bare, unpassivated (001) surface of the C54 polymorph of TiSi2, Ta atom (in C8H24N4Ta; bonded to 4 N, and to 2 Si of the surface) of reacted Ta(NMe2)5 (split into C8H24N4Ta (on Si and Ti) and C2H6N (on Ti)), coverage 0.64 × 10¹⁴ cm⁻² by RPBE ΔSCF on r²SCAN+rVV10 geometries (remark: not checked against measurements; the thin slab distorts; the surface is metastable, as it has a lower form; other products may be lower; less sure for a transition metal in a compound) → core-level Ta 4f7/2 binding-energy shift (relative to Ta bonded to 5 N in gaseous Ta(NMe2)5, after adding the adsorbate-free surface's work function) -1.89 eV
amorphous Al2O3 with 7.2 F per nm², Ta atom (bonded to 5 Cl, and to O of the surface) of intact adsorbed TaCl5, coverage 0.90 per nm² by r²SCAN ΔSCF on r²SCAN+rVV10 geometries (remark: not checked against measurements; one small patch, and a learned potential made the glass; the surface is metastable, as it has a lower form; a bond of the surface opens; less sure for a transition metal in a compound) → Ta 4f7/2 core-level shift with respect to Ta bound to 5 Cl atoms in gaseous TaCl5 -0.54 eV, Ta 4f7/2 CLS in the initial-state approximation, relative to Ta bonded to 5 Cl in an isolated TaCl5 molecule 0.18 eV, core-hole screening part of the Ta 4f7/2 CLS relative to Ta coordinated to 5 Cl in an isolated TaCl5 molecule -0.72 eV
adsorbate-free cubic-phase TaN(100) with structural distortion, surface Ta atom (bonded to 5 N, and to N of the adsorbate; 0.6 Å below the adsorbate-free surface's top heavy atom) beside intact adsorbed SiMe3(NHSiMe3), coverage 0.65 × 10¹⁴ cm⁻² by r²SCAN ΔSCF on r²SCAN+rVV10 geometries (remark: its lab check passed, but had no case like this; the thin slab distorts; the surface is metastable, as it has a lower form; the slab is probably too thin, so it may be 0.4 eV off; at best metastable, as a reacted form is lower) → binding energy offset of the tantalum 4f7/2 photoemission peak from the substrate's own peak 0.02 eV, ΔBE_initial(Ta 4f7/2) vs. substrate peak -0.03 eV, Ta 4f7/2 core-level shift from the substrate line (final-state part only) 0.05 eV
gaseous tantalum pentafluoride (TaF5), Ta atom (bonded to 5 F), molecule in vacuo by HSE06 ΔSCF on r²SCAN+rVV10 geometries (remark: its lab check passed, but lacked some of these elements; less sure for a transition metal in a compound) → Ta 4f7/2 core-level shift with respect to Ta bound to 5 Cl atoms in gaseous TaCl5 2.29 eV
adsorbate-free Ru(0001), Ta atom (in C8H24N4Ta; bonded to 4 N, and to 3 Ru of the surface) of the adsorbed product of the step Ta(NMe2)5 → Ta(NMe2)4* + NMe2*, coverage 0.99 × 10¹⁴ cm⁻² by PBEsol ΔSCF on r²SCAN+rVV10 geometries (remark: not checked against measurements; the product may have lower forms; less sure for a transition metal in a compound) → core-level Ta 4f7/2 binding-energy shift (relative to Ta bonded to 5 N in gaseous Ta(NMe2)5, after adding the adsorbate-free surface's work function) -0.06 eV
adsorbate-free Rh(111), Ta atom (bonded to 5 Cl, and to 3 Rh of the surface) of intact adsorbed TaCl5, coverage 1.01 × 10¹⁴ cm⁻² by RPBE ΔSCF on r²SCAN+rVV10 geometries (remark: not checked against measurements; less sure for a transition metal in a compound) → tantalum 4f7/2 core-electron binding energy shift (ΔCEBE) from Ta bonded to 5 Cl in gaseous TaCl5, after addition of the work function of the surface without adsorbate -4.22 eV
α-cristobalite SiO2(101) with 4.9 single silanols per nm², Ta atom (in Cl3H3HfO4Ta; bonded to 4 O, and to O of the surface) of the adsorbed product of the step Ta-O-H* + HfCl4 → Ta-O-HfCl3* + HCl (earlier: TaCl5 binds at O-H and loses Cl as HCl, then H2O replaces the grafted group's Cl with OH, releasing HCl (four times)), coverage 0.61 per nm² by HSE06 ΔSCF on r²SCAN+rVV10 geometries (remark: not checked against measurements; the product may have lower forms; less sure for a transition metal in a compound) → Ta 4f7/2 core-level shift with respect to Ta bound to 5 Cl atoms in gaseous TaCl5 -1.12 eV
gaseous pentamethoxotantalum (Ta(OMe)5), Ta atom (bonded to 5 O), molecule in vacuo by PBEsol ΔSCF on r²SCAN+rVV10 geometries (remark: its lab check passed, but lacked some of these elements; less sure for a transition metal in a compound) → Ta 4f7/2 core-level shift with respect to Ta bound to 5 Cl atoms in gaseous TaCl5 -2.40 eV
gaseous tantalum pentaiodide (TaI5), Ta atom (bonded to 5 I), molecule in vacuo by PBEsol ΔSCF on r²SCAN+rVV10 geometries (remark: its lab check passed, but lacked some of these elements; less sure for a transition metal in a compound) → Ta 4f7/2 core-level shift with respect to Ta bound to 5 Cl atoms in gaseous TaCl5 -1.47 eV
β-Si3N4(0001) with 6.0 NH2 and 6.0 NH per nm², Ta atom (in Cl3H2NTa; bonded to N and 3 Cl, and to N of the surface) of the adsorbed product of the step N-TaCl4* + NH3 → N-TaCl3(NH2)* + HCl (earlier: TaCl5 binds at N-H and loses Cl as HCl), coverage 0.67 per nm² by PBEsol ΔSCF on r²SCAN+rVV10 geometries (remark: not checked against measurements; the product may have lower forms; less sure for a transition metal in a compound) → Ta 4f7/2 core-level shift with respect to Ta bound to 5 Cl atoms in gaseous TaCl5 -4.56 eV
amorphous InGaZnO4 with 6.9 OH per nm², Ta atom (bonded to 5 Cl, and to O of the surface) of intact adsorbed TaCl5, coverage 0.86 per nm² by HSE06 ΔSCF on r²SCAN+rVV10 geometries (remark: not checked against measurements; one small patch, and a learned potential made the glass; the surface is metastable, as it has a lower form; at best metastable, as a reacted form is lower; a bond of the surface opens; less sure, as electrons probably drifted into a level that the hole pulls down; less sure for a transition metal in a compound) → Ta 4f7/2 core-level shift with respect to Ta bound to 5 Cl atoms in gaseous TaCl5 -2.41 eV
bare CoSi2(111), ending in a Si-Co-Si trilayer, Ta atom (in Cl3Ta; bonded to 3 Cl, and to 4 Si and 3 Co of the surface) of reacted TaCl5 (split into Cl3Ta (on Co and Si), Cl (on Si) and Cl (on Co and Si)), coverage 0.91 per nm² by r²SCAN ΔSCF on r²SCAN+rVV10 geometries (remark: not checked against measurements; other products may be lower; less sure for a transition metal in a compound) → tantalum 4f7/2 core-electron binding energy shift (ΔCEBE) from Ta bonded to 5 Cl in gaseous TaCl5, after addition of the work function of the surface without adsorbate -5.16 eV, initial-state contribution to ΔCEBE(Ta 4f7/2) w.r.t. Ta bonded to 5 Cl in an isolated TaCl5 molecule, with the work function φ of the adsorbate-free slab added -2.06 eV, screening contribution ΔE_scr to the Ta 4f7/2 XPS shift from Ta with 5 Cl nearest neighbours in TaCl5 vapour, after adding the surface's pre-adsorption work function -3.10 eV